gallium monoxide (Immm, No. 71), +3% (001) biaxial strain; PBEsol; theoretical minimum direct band gap 1.388 eV
BaSrBi2O2Se3 (Cm); LAK; theoretical minimum direct band gap 1.873 eV
BrHN$_{2}$Sr$_{4}$ (R-3m, No. 166); r2SCAN; theoretical minimum direct band gap 2.272 eV
MgO$_{8}$P$_{4}$ (P-1, No. 2); r2SCAN+D3(BJ)-ATM; theoretical minimum direct band gap 1.045 eV
Zn4SSeTe2 (P3m1); MVS; theoretical minimum direct band gap 1.690 eV
bismuth oxytelluride (I4/mmm, No. 139), -0.8% (110) biaxial strain; HSE06; theoretical minimum direct band gap 1.690 eV; elastic strain energy 1.312 meV/atom; direction-averaged in-plane stress σ$_{ip}$ (positive for tension) -1.337 GPa
CsHgNaSe$_{2}$ (I-4m2, No. 119); TASK; theoretical minimum direct band gap 1.572 eV
HgS$_{2}$Te$_{2}$Zn$_{3}$ (P3m1, No. 156); HSE06; theoretical minimum direct band gap 0.241 eV